Simulation summary

At the PBEsol ΔSCF on r2SCAN+rVV10 geometries level, a surface Ti atom (bonded to H and 5 N; 0.1 Å below the adsorbate-free surface's top heavy atom; one of 3 alike) beside the adsorbed product of the step SiH3* → SiH2* + H* (earlier: SiH3(NiPr2) dissociates at its bond to NiPr2) on pristine TiN(100) (coverage 0.86 per nm²) (remark: its lab check passed, but had no case like this; the product may have lower forms) shows a Ti 2p3/2 binding energy shift relative to the substrate peak of 0.03 eV.